Within hybrid DFT (HSE06), a Zr–vacancy defect pair (Zr_Si–Va_Si) in quartz (silicon(IV) oxide) (P3221, trigonal) (charge -1, spin 1/2, about C1 symmetry, nucleus: O with 2 Si at 1.61 to 1.62 Å, 2.72 Å from the atom with the most spin) is found to have a smallest-magnitude principal value of the ¹⁷O hyperfine tensor of -2.87 MHz, a ¹⁷O A-tensor eigenvalue of intermediate magnitude of -2.90 MHz, an oxygen-17 hyperfine interaction tensor eigenvalue farthest from zero of -8.46 MHz and a core correction A1c to the ¹⁷O Fermi-contact hyperfine coupling of 1.16 MHz.